hexagonal La2O3 (P-3m1), vanadium (V, which isn't a vacancy) on La's site, charge 0, spin 1, about C3v symmetry, nucleus: La with 7 O at 2.36 to 2.75 Å, 3.93 Å from the atom with the most spin, mean of 6 alike by PBEsol on HSE06 geometries (remark: hardly checked against measurements for such a metal; the isotropic part lacks core polarization) -> isotropic hyperfine constant a_iso of ¹³⁹La -2.70 MHz, lanthanum-139 axial hyperfine parameter b (with A∥ = a + 2b) -0.28 MHz
wurtzite aluminum nitride, C-C pair (C_N–C_N), charge +1, spin 1/2, about Cs symmetry, nucleus: C with 1 C at 1.61 Å and 4 Al at 1.87 to 2.30 Å, part of the defect and with the most spin, mean of 2 alike by PBEsol on HSE06 geometries (remark: this charge is never the stable one) -> isotropic ¹³C hyperfine coupling constant 11.1 MHz, anisotropic ¹³C HFC A_aniso (A∥ = A_iso + 2A_aniso) 28.1 MHz, net unpaired spin inside the atomic Voronoi polyhedron 0.299 electrons
gaseous SbMe(OiPr), name: isopropoxo(methyl)antimony by ωB97M-V//ωB97X-D3(BJ) (remark: not checked against measurements) -> adiabatic ionization potential 7.04 eV
HfSiO4 (I41/amd), La on Hf's site next to a vacancy of O, charge -2, spin 1/2, about Cs symmetry by DD-PBE0 on HSE06 geometries -> total spin population on the Hf atoms 0.42 electrons, total spin population on the La atoms 0.16 electrons, total spin population on the O atoms 0.25 electrons, total spin population on the Si atoms 0.16 electrons
fluorinated MgO(111), with 13.1 bridging F per nm², after adsorbing 6.6 HF per nm², 0.92 nm² cell by r2SCAN+rVV10 (remark: a rebuilt layer, which a real surface needn't reach) -> pre-modification mean Bader charge of surface O that becomes bonded to 1 added H -1.73 e, Q_Bader (mean, after modification) of surface O bonded to 1 added H -1.52 e, initial mean bond distance to back-bonded Mg neighbors, intact bonds, for surface O that takes up 1 added H 2.099 Å, mean bond distance from surface O carrying 1 added H to its back-bonded Mg neighbors, intact bonds, after modification 2.094 Å
amorphous GaZnO_x (Ga/Zn = 2/1), 24 Zn atoms, melt-quench model no. 3, without defects by r²SCAN (remark: not checked against measurements; a learned potential made the glass) -> width (standard deviation) of the distribution of initial-state 1s shifts over zinc atoms 0.36 eV, min. Zn 1s ΔE_B (initial state, vs. mean) -0.54 eV, ΔBE_max(Zn 1s) (initial-state approximation, referenced to the site average) 1.20 eV
BN (boron nitride) (F-43m), vacancy-C pair (v_B–C_N), charge -1, spin 1/2, about Cs symmetry, nucleus: N with 4 B at 1.56 to 1.59 Å, 2.48 Å from the atom with the most spin, mean of 2 alike by HSE -> principal component of A(¹⁴N) with the smallest absolute value 3.58 MHz, ¹⁴N A-tensor eigenvalue of intermediate magnitude 3.60 MHz, largest-magnitude principal value of the ¹⁴N hyperfine tensor 9.43 MHz, core spin-polarisation contribution to the ¹⁴N Fermi contact term -1.78 MHz
β-Si3N4(0001) (NH2: 6.0 nm⁻², NH: 6.0 nm⁻²), etch step (*N)2(*NH)SiCl + HCl(g) → (*N)(*NH)SiCl2 + *NH (HCl breaking the Si-N back bond (to *N)), 1.50 nm² supercell by RPBE//r2SCAN+rVV10 (remark: r2SCAN+rVV10 missed its lab check on barriers; a higher saddle may lie on the way; a proton is already shared or passed in the adsorbed state; the saddle covers only part of the step) -> E(TS) − E(adsorbed reactants) 3.17 eV
interstitial H near the interface of Al2O3 on Al0.25Ga0.75N(0001), 0.9 Å into the Al0.25Ga0.75N from interface 2, the N face, (000-1), of Al0.25Ga0.75N against Al2O3, bonded to 1 N at charge +1, bonded to 2 Al at charge -1, Fermi level at the VBM of Al0.25Ga0.75N, against H2 molecules by HSE (remark: one site in one model; not checked against measurements) -> formation energy for a defect charge of +1 -2.25 eV
reaction Mo(PF3)6(g) + 4 SiHCl3(g) → MoSi2(s) + 2 SiCl4(g) + 6 PF3(g) + 4 HCl(g) by ωB97M-V with measured sublimation enthalpies and rev-vdW-DF2's formation energy of the solid (remark: this method missed its lab check) -> enthalpy of reaction at 298 K 3.86 eV
amorphous In-Ga oxide (In:Ga = 3:1), O atom (bonded to 2 In and 2 Ga; to 1 In and 2 Ga without the defect; 2.97 Å from the defect) at an O vacancy (charge 0; the missing O was bonded to 3 In and 1 Ga; nearest metals Ga at 1.6 Å, In at 2.0 Å, In at 2.3 Å, In at 2.7 Å and Ga at 3.4 Å) by r²SCAN (remark: not checked against measurements; a learned potential made the glass; it may ionize in a larger cell; with the core hole its sign may differ) -> initial-state O 1s core-level binding energy shift relative to the O average in the defect-free film -0.08 eV, defect-induced initial-state shift in the O 1s binding energy of the same atom 0.07 eV
free-standing (101) slab of polar orthorhombic (Pca21) HfO2 with 5 cation layers, polar c axis, bare surfaces by one-shot HSE06 on r2SCAN+rVV10 orbitals and geometries (remark: not checked against measurements; it may have no barrier to the lower form; only metastable; the k-mesh can miss a band edge) -> electron affinity χ of the positively poled surface, referenced to the bulk conduction band minimum 0.43 eV
amorphous InGaO_x (In/Ga = 1/2), O atom (neighbours Ga at 1.92 Å (which has 5 O), In at 2.13 Å (6 O), In at 2.20 Å (5 O); 3.28 Å from the defect) at an O vacancy holding one H (charge -1; as H on metal; the missing O was bonded to 2 In and 2 Ga; nearest metals In at 1.8 Å, Ga at 2.0 Å, In at 2.1 Å, Ga at 2.5 Å and Ga at 3.7 Å) by HSE06 on r2SCAN geometries (remark: such values missed their lab check; a learned potential made the glass; metals trap two of the electrons, and in HSE06 such forms are almost never as stable as charge +1) -> electric quadrupole coupling constant C_Q of the O-17 nucleus 5.35 MHz, EFG tensor asymmetry 0.37
GaN (10-10) surface, otherwise clean, reaction NH3(g) + CH3* → NH2* + CH4(g) (exchange with a surface group; the molecule's H atom bonds to the surface group's C atom, and the rest of the molecule stays on the surface) at a surface Sc atom next to N, N-H at a neighbouring site, 1.32 nm² periodic surface cell by transition-state theory on RPBE//r2SCAN+rVV10 (remark: not checked against measurements) -> log10 of the rate constant in s⁻¹ from the adsorbed state at 700 °C 11.0, log10 of the rate constant in s⁻¹ from the adsorbed state at 900 °C 11.3, log10 of the rate constant in s⁻¹ from the adsorbed state at 1100 °C 11.5
GaN with dual cation substitution by Mg (6.25%) and Mo (2.08%) in the layered-hexagonal (h-BN-type) phase, layers held planar, fully relaxed Ga44Mg3MoN48 supercell, one special quasi-random structure by GGA-PBEsol (remark: not checked against measurements) -> unit-cell parameter a 3.327 Å, c-axis length 4.687 Å
gas-phase silylation TaH3Cp2 + Si2H6 → TaH2(SiH3)Cp2 + SiH4 by transition-state theory with Eckart tunneling on PW6B95-D3(BJ)//ωB97X-D3(BJ) (remark: not checked against measurements) -> log10 k at 100 °C (high-pressure limit, k in cm³ molecule⁻¹ s⁻¹) -37.1, log10 k at 200 °C (high-pressure limit, k in cm³ molecule⁻¹ s⁻¹) -32.4, log10 k at 300 °C (high-pressure limit, k in cm³ molecule⁻¹ s⁻¹) -29.3, log10 k at 400 °C (high-pressure limit, k in cm³ molecule⁻¹ s⁻¹) -27.1
freestanding (10-10)-oriented film of wurtzite GaN (P63mc, 6 cation layers thick), 1 Y_Ga in a bare 2×1 cell of 33 Å², dopants in the first cation layer by r2SCAN+rVV10 (remark: not checked against measurements) -> solution energy (taking up rock-salt YN and giving off wurtzite GaN) 0.238 eV per Y, change in E_vac(dopant side) − E_vac(far side) due to doping -2.28 eV
polar orthorhombic (Pca21) HfO2 with Tm on 6.25% of the cation sites and compensating vacancies on 1.56% of the O sites, fully relaxed Hf30Tm2O63 supercell, one special quasi-random structure by r2SCAN+rVV10 -> mean atomic charge of Tm from Bader analysis 2.20 e, mean atomic charge of Hf from Bader analysis 2.73 e, mean atomic charge of O from Bader analysis -1.37 e
zinc-blende ZnS (F-43m), vacancy of Zn, net spin 0 μB at charge 0 and 1 μB at charge -1 by HSE (remark: one charge is never the lowest (negative U); from an extrapolated curve; such values missed their lab check) -> Franck–Condon relaxation energy in charge state 0 after a vertical transition from charge state -1 1.51 eV
dissociation of adsorbed CH3N into adsorbed CH2N and H on the Si/Ti-terminated Ti5Si3(0001) surface by optB88-vdW//rev-vdW-DF2 (remark: the same calculation in rev-vdW-DF2 missed its lab check; the program warned about an electronic state) -> E_a from the adsorbed reactant 0.85 eV
reaction Ti(N(CH3)2)2Cl2* → Ti(N(CH3)2)Cl2* + N(CH3)2* on Al-terminated Al3Ti(110) precovered with 2.9 N(CH3)2 per nm², 1.4 nm² surface supercell by RPBE//rev-vdW-DF2 (remark: the layer rearranges into a higher form than its reference, and a lower one may exist) -> apparent activation barrier, referenced to the gas-phase reactant 3.37 eV, coverage-induced shift of the transition-state energy from its clean-surface value, both relative to the gas phase 3.01 eV
amorphous In-Ga-Zn oxide (In:Ga:Zn = 2:1:3), O atom (neighbours Zn at 1.94 Å (which has 4 O), In at 2.04 Å (5 O), In at 2.05 Å (5 O); 3.08 Å from the defect) at an O vacancy (charge 0; the missing O was bonded to 2 In and 1 Zn; nearest metals Zn at 1.7 Å, In at 1.9 Å, In at 2.1 Å, In at 3.3 Å and Zn at 3.5 Å) by r2SCAN with half a core hole (remark: such values missed their lab check; a learned potential made the glass; it may ionize in a larger cell) -> shift in the O K-edge absorption threshold with respect to the same atom without the defect -0.37 eV, shift in the center of gravity of the O K-edge absorption relative to the same atom without the defect -0.05 eV
CaSi2 (calcium disilicide) (R-3m), vacancy-O pair (v_Ca–O_i), in a hole beside the vacant site by r2SCAN + defect scattering theory (remark: not checked against measurements; probably only metastable against splitting into two defects) -> direction-averaged residual resistivity per atomic percent in the dilute limit 71.5 μΩ cm per at.%, specific residual resistivity along the a axis (dilute limit) 60.3 μΩ cm per at.%, specific residual resistivity along the c axis (dilute limit) 93.8 μΩ cm per at.%
wurtzite zinc oxide (P63mc), Li-Ag pair (Li_Zn–Ag_Zn), charge 0, spin 1, about Cs symmetry, nucleus: O with 2 Zn at 1.98 Å, 1 Li at 2.05 Å and 1 Ag at 2.10 Å, 2.1 Å from the atom with the most spin by HSE -> integrated p spin density inside the atomic PAW sphere 0.427 electrons
O-site N with added H close to the a-Al2O3/a-InGaZnO4 interface, at a depth of 0.2 Å in amorphous InGaZnO4 from interface 1 by HSE (remark: one site in one model; the passivant doesn't stay bonded at the defect; not checked against measurements) -> energy gain on capture of a free H atom (positive if bound) without change of the charge state +1 3.55 eV
interstitial H near the interface of ZrO2/SiO2 on Si(001), 0.3 Å into the amorphous SiO2 from interface 4, the lower (001) face of Si against SiO2, bonded to 1 O at charge +1, bonded to 1 Si at charge -1 by TASK (remark: one site in one model; shallow levels aren't counted; its depth differs with its charge) -> q(E_F = E_VBM), Si 1 e, thermodynamically stable charge state for E_F at the Si CBM -1 e
Al3Hf (I4/mmm), freestanding [001]-oriented nanowire, 0.77 nm in diameter,, D022, Al18Hf6 per repeat unit (24 atoms), T = 300 K, conduction along the nanowire axis by r²SCAN (remark: not checked against measurements; partly reconstructed from the ideal cut; magnetic here, unlike the bulk, perhaps spuriously; functionals differ widely on its moments; its moments gain little, and may vanish with more k-points) -> conductance in the ballistic limit 1.73 G₀, G_ballistic/A 0.291 ×10¹⁵ S/m², ballistic conductance per unit area relative to bulk 0.614, conductivity ratio σ/σ_bulk assuming equal, constant relaxation times 0.273, majority-spin fraction of the ballistic conductance 58 %
clean Ir(111), band of the symmetric C-H stretch of CH2 bonded to C and Ir (one mode per cell) at the reacting site after the step ZnEt* → Zn* + Et* (earlier: ZnEt2 dissociates at its bond to Et), 1.0 nm² supercell by r2SCAN+rVV10 (remark: not checked against measurements; noisy force constants; the product may have lower forms) -> infrared intensity per cell for polarization perpendicular to the surface 0.2 km/mol
NbSi2 (niobium disilicide) (P6222), vacancy-assisted Cd migration, substituting for Si, as a complex with a vacant Si site by r²SCAN -> Bader charge of Cd in the lowest-energy configuration -0.08 e, magnetic moment of Cd in the lowest-energy state 0 μB, ΔV_rel (ground state) 7.3 Å³, minimum Cd-Si distance in the ground state 2.59 Å, minimum Cd-Nb distance in the ground state 2.75 Å
clean Co(0001), surface Co atom (bonded to 9 Co, and to F of the adsorbate; 0.1 Å above the adsorbate-free surface's top heavy atom; one of 3 alike) beside adsorbed atomic F, at a coverage of 1.19/nm² by r2SCAN+rVV10 -> shortest Co–Co bond length 2.42 Å, maximum Co–Co bond length 2.56 Å, interatomic distance of the Co-F bond (substrate to adsorbate) 2.02 Å
bond cleavage in SiH3CH3* giving SiH2CH3* + H* on Si-terminated C54-TiSi2(111) after preadsorption of 10.3 Cl atoms nm⁻², 1.36 nm² surface supercell by harmonic transition-state theory on optB88-vdW//rev-vdW-DF2 (remark: the same calculation in rev-vdW-DF2 missed its lab check on clean surfaces' barriers; the layer has a lower arrangement that the search missed; the barrier may be too high, as the path starts above the reactants' lowest state; the surface itself rearranges; counts from the reactant's rearranged layer; the top may be too high, as its layer is in a higher form than the reactant's; may include a further rebuilding of the surface) -> log10 γ (reaction probability per gas-phase collision with the surface, no blocking by the layer, 300 °C) -15.1
a free-standing (110) film of 6 cation layers cut from rutile (P42/mnm) GeO2, 2×1 cell, bare, doped with 2 La for Ge and 1 O vacancy per 36 Å² cell, dopants in the middle layers by one-shot HSE06 on r2SCAN+rVV10 orbitals and geometries (remark: not checked against measurements; the k-mesh can miss a band edge) -> higher of the two faces' vacuum levels minus the valence band edge energy 9.07 eV, depth of the valence band maximum below the lower of the two surface vacuum levels 7.31 eV, electron affinity of the surface with the higher vacuum level 7.29 eV, electron affinity χ at the face with the lower vacuum level 5.53 eV, computed E_gap (counting any surface states) 1.78 eV